Calculated properties

r²SCAN+D3(BJ) gives 1T-PtS2 [P-3m1] (at 4.5 GPa) a change in volume of -10.04 %. r²SCAN predicts that Ga₅Al₂P₃Sb₄ [R3m] (at 3 GPa) has a change in volume of -4.172 %. GGA-PBEsol predicts that ordered Mg₀.₅Zn₀.₅O [P-6m2] (at 1.5 GPa) has a change in volume of -1.010 %. r²SCAN gives CsNa₂RhCl₆ [R-3] (at 6 GPa) a change in volume of -24.55 %. GGA-PBEsol gives GdScO₂ [R-3m] (at 8 GPa) a change in volume of -5.948 %. r²SCAN predicts that Sc₂FeCuCo₄C₂ [I4/mmm] (at 8 GPa) has a change in volume of -3.394 %. r²SCAN predicts that chalcopyrite CuGaSe₂ (at 2 GPa) has a change in volume of -2.629 %. r²SCAN gives Cu4MnSe4 [I-42m] (at 16 GPa) a change in volume of -14.84 %.